According to transition-state theory on rev-vdW-DF2//r2SCAN+rVV10, H2O adsorbed on a full inhibitor layer of 3-hexyne (bound by hexyne + H* → C6H11*; 2.7 per nm²) on amorphous WO<sub>3</sub> with 4.1 × 10¹⁴ OH/cm² (model of W native oxide) (1.46 nm² cell) (remark: r2SCAN+rVV10 missed its lab check on layers' densities and losses; one patch of a glass that a learned potential made) has a k<sub>B</sub> T² d ln k<sub>des</sub>/dT for molecular desorption at 250 °C of 0.29 eV, a log10(k<sub>des</sub>/s⁻¹) for molecular desorption at 150 °C of 12.0 and a log10(k<sub>des</sub>/s⁻¹) for molecular desorption at 250 °C of 12.7.
According to transition-state theory on HSE06-D3(BJ)//r2SCAN+rVV10, tetrakis(dimethylamido)hafnium adsorbed on a full inhibitor layer of aniline (bound by aniline + OH* → C6H6N* + H2O; 3.3 per nm²), less one molecule per cell, on hydroxylated (0001) surface of hexagonal La<sub>2</sub>O<sub>3</sub> with 10.0 OH groups per nm² (1.20 nm² cell) (remark: not checked against measurements; the slab has a lower form; the surface has many forms, and lower ones may exist; with estimated vibrations) has a k<sub>B</sub> T² d ln k<sub>des</sub>/dT for molecular desorption at 250 °C of 0.91 eV, a log10(k<sub>des</sub>/s⁻¹) for molecular desorption at 150 °C of 8.2, a log10(k<sub>des</sub>/s⁻¹) for molecular desorption at 250 °C of 10.3 and a log10(k<sub>des</sub>/s⁻¹) for molecular desorption at 350 °C of 11.7.
At the transition-state theory on optB88-vdW//r2SCAN+rVV10 level, tricarbonyl(trimethylenemethane)ruthenium adsorbed on a full inhibitor layer of diethyl disulfide (bound by Et2S2 → 2 C2H5S*; 2.8 per nm²), less one molecule per cell, on TiN(100) (clean surface) (1.78 nm² cell) (remark: not checked against measurements; with estimated vibrations) shows a k<sub>B</sub> T² d ln k<sub>des</sub>/dT for molecular desorption at 250 °C of 0.88 eV, a log10(k<sub>des</sub>/s⁻¹) for molecular desorption at 150 °C of 6.9, a log10(k<sub>des</sub>/s⁻¹) for molecular desorption at 250 °C of 9.0 and a log10(k<sub>des</sub>/s⁻¹) for molecular desorption at 350 °C of 10.3.
At the transition-state theory on r2SCAN+rVV10 level, dimethylbis(methylcyclopentadienyl)hafnium adsorbed on pristine Co(0001) (1.47 nm² cell) shows a k<sub>B</sub> T² d ln k<sub>des</sub>/dT for molecular desorption at 250 °C of 1.58 eV, a log10 of the pre-exponential for desorption of the adsorbed molecule without reaction, in s⁻¹, at 250 °C of 19.9, a log10(k<sub>des</sub>/s⁻¹) for molecular desorption at 150 °C of 1.1, a log10(k<sub>des</sub>/s⁻¹) for molecular desorption at 250 °C of 4.7, a log10(k<sub>des</sub>/s⁻¹) for molecular desorption at 350 °C of 7.1 and a log10(k<sub>des</sub>/s⁻¹) for molecular desorption at 450 °C of 8.8.
According to transition-state theory on rev-vdW-DF2//r2SCAN+rVV10, (dimethylamino)trimethylsilane adsorbed on bare cubic TaN(100), distorted (1.54 nm² cell) (remark: not checked against measurements; a structure isn't fully relaxed; its electronic state is in doubt; the ideal slab's distortion is peculiar to this cell) has a k<sub>B</sub> T² d ln k<sub>des</sub>/dT for molecular desorption at 250 °C of 1.01 eV, a log10(k<sub>des</sub>/s⁻¹) for molecular desorption at 150 °C of 7.9, a log10(k<sub>des</sub>/s⁻¹) for molecular desorption at 250 °C of 10.2, a log10(k<sub>des</sub>/s⁻¹) for molecular desorption at 350 °C of 11.7 and a log10(k<sub>des</sub>/s⁻¹) for molecular desorption at 450 °C of 12.8.
According to transition-state theory on r2SCAN+rVV10, H2O adsorbed on a full inhibitor layer of CF3COOH (bound by CF3COOH + OH* → C2O2F3* + H2O; 3.4 per nm²) on amorphous SiO<sub>2</sub> with 4.1 OH per 100 Å² of surface (1.45 nm² cell) (remark: this method missed its lab check on layers' densities and losses; one patch of a glass that a learned potential made; the slab has a lower form) has a k<sub>B</sub> T² d ln k<sub>des</sub>/dT for molecular desorption at 250 °C of 0.51 eV, a log10 of the pre-exponential for desorption of the adsorbed molecule without reaction, in s⁻¹, at 250 °C of 15.9, a log10(k<sub>des</sub>/s⁻¹) for molecular desorption at 150 °C of 9.8, a log10(k<sub>des</sub>/s⁻¹) for molecular desorption at 250 °C of 11.0, a log10(k<sub>des</sub>/s⁻¹) for molecular desorption at 350 °C of 11.8 and a log10(k<sub>des</sub>/s⁻¹) for molecular desorption at 450 °C of 12.3.
At the transition-state theory on optB88-vdW//r2SCAN+rVV10 level, H2O adsorbed on a full inhibitor layer of butyltrihydroxysilane (bound by Si(nBu)(OH)3 → SiC4H11O3* + ½ H2; 5.4 per nm²) on pristine W(110) (1.48 nm² cell) (remark: r2SCAN+rVV10 missed its lab check on layers' densities and losses; includes a rearrangement of the surface) shows a k<sub>B</sub> T² d ln k<sub>des</sub>/dT for molecular desorption at 250 °C of 0.63 eV, a log10(k<sub>des</sub>/s⁻¹) for molecular desorption at 150 °C of 9.4, a log10(k<sub>des</sub>/s⁻¹) for molecular desorption at 250 °C of 10.8, a log10(k<sub>des</sub>/s⁻¹) for molecular desorption at 350 °C of 11.8 and a log10(k<sub>des</sub>/s⁻¹) for molecular desorption at 450 °C of 12.5.
At the transition-state theory on r2SCAN+rVV10 level, tricarbonyl(trimethylenemethane)ruthenium adsorbed on a full inhibitor layer of FC6H4NH2 (bound by FC6H4NH2 → C6H5NF* + ½ H2; 2.5 per nm²), less one molecule per cell, on pristine Ru(0001) (1.57 nm² cell) (remark: not checked against measurements; it binds more strongly between the inhibitors; with estimated vibrations) shows a k<sub>B</sub> T² d ln k<sub>des</sub>/dT for molecular desorption at 250 °C of 0.59 eV, a log10 of the pre-exponential for desorption of the adsorbed molecule without reaction, in s⁻¹, at 250 °C of 18.2, a log10(k<sub>des</sub>/s⁻¹) for molecular desorption at 150 °C of 11.2 and a log10(k<sub>des</sub>/s⁻¹) for molecular desorption at 250 °C of 12.5.